| formula | system | method | remark | d_min(Cu–Cu) [Å] | d_max(Cu–Cu) [Å] | Cu–C(ads) bond length [Å] | Cu–W(ads) bond length [Å] |
|---|---|---|---|---|---|---|---|
| bare (111)-oriented copper surface | surface Cu atom (bonded to 9 Cu, and to C and W of the adsorbate; 0.2 Å above the adsorbate-free surface's top heavy atom; one of 2 alike) beside the adsorbed product of the step W(CO)5* → W(CO)4* + CO* (earlier: W(CO)6 dissociates at its bond to CO), areal coverage of 1.14 per square nanometer | r2SCAN+rVV10 | the product may have lower forms | 2.48 | 2.64 | 2.40 | 2.92 |